[r2SCAN meta-GGA] HfTa₂Au (P4/nmm): magnetization M = 0.00 Bohr magnetons per atom
[r2SCAN meta-GGA] Mo2NiB2 (Immm): magnetization M = 0.00 Bohr magnetons per atom
[r2SCAN meta-GGA] Pr7Ni3 (P63mc) (remark: 4f moments left out): magnetization M = 0.00 Bohr magnetons per atom
[r2SCAN meta-GGA] MgPd6In5 (Cmmm): magnetization M = 0.00 Bohr magnetons per atom
[r²SCAN+rVV10] LiNbSeS (P6₃mc): magnetization M = 0.00 Bohr magnetons per atom
[r²SCAN+rVV10] Sr₄SnTeSe (I2₁2₁2₁): magnetization M = 0.00 Bohr magnetons per atom
[r2SCAN meta-GGA] Ta₉Au₂ (R3̄m): magnetization M = 0.00 Bohr magnetons per atom
[HSE06 hybrid DFT] La₂Ti₃O₇Se₂ (Cmc2₁): magnetization M = 0.00 Bohr magnetons per atom
[r²SCAN+rVV10] BiZn₆IO₁₂ (R3̄): magnetization M = 0.00 Bohr magnetons per atom
[r2SCAN meta-GGA] Sn₃Ta₇O₂₀ (C2/c) (remark: the magnetic order is undecided): magnetization M = 0.03 Bohr magnetons per atom
[DFT (PBEsol)] KMn8O16 (P4/n): magnetization M = 0.00 Bohr magnetons per atom
[r2SCAN meta-GGA] Mn3Co4Si (I4/mmm): magnetization M = 1.62 Bohr magnetons per atom